formula; symmetry; functional; remark; result
HgIn₂Te₂Se₂; #3; mBEEF; -; "hole mass (harmonic mean over directions) 0.299 m_e; energy of mixing from HgIn2Se4 and HgIn2Te4 in the P-42m structure 5.886 meV/atom"
SnPbSi₂O₈; #65; DFT-r2SCAN; -; "hole mass (harmonic mean over directions) 1.470 m_e; shear modulus (Hill average) 116.9 GPa; Young's modulus (Hill average) 301.5 GPa; Poisson's ratio (Hill average) 0.289; longitudinal speed of sound in a polycrystal 7.589 km/s"
MgHg₂Te₃; #119; DFT-r2SCAN; -; hole mass (harmonic mean over directions) 0.134 m_e
Bi₂S₂Se; #166; rMGGAC; -; hole mass (harmonic mean over directions) 0.762 m_e
BaAlGaO₄; #9; DFT-HSE06; -; "hole mass (harmonic mean over directions) 1.620 m_e; shear modulus (Hill average) 38.79 GPa; Young's modulus (Hill average) 100.9 GPa; highest zone-centre vibration of the computed cell 891.4 cm⁻¹; energy of mixing from BaAl2O4 and BaGa2O4 in the Ama2 structure 3.752 meV/atom; Poisson's ratio (Hill average) 0.300"
CsKLuInCl₆; #146; TASK; doubtful; hole mass (harmonic mean over directions) 1.190 m_e
Hf₂TiSiC₄; #156; DFT-r2SCAN; -; hole mass (harmonic mean over directions) 3.036 m_e
YGaTe₂; #38; DFT-HSE06; doubtful; hole mass (harmonic mean over directions) 0.306 m_e
BiScSeTe₂; #166; rVV10; -; hole mass (harmonic mean over directions) 0.327 m_e
Ag₂MgSiS₃Se; #8; HLE16; doubtful; hole mass (harmonic mean over directions) 1.271 m_e
Cs2RbAuC4N4; Cc; DFT-r2SCAN; doubtful; hole mass (harmonic mean over directions) 7.494 m_e
KRbNa₂S₂; #99; WC; -; "hole mass (harmonic mean over directions) 1.384 m_e; shear modulus (Hill average) 12.88 GPa; Young's modulus (Hill average) 32.91 GPa; elastic constant C11 46.66 GPa; elastic constant C12 6.68 GPa"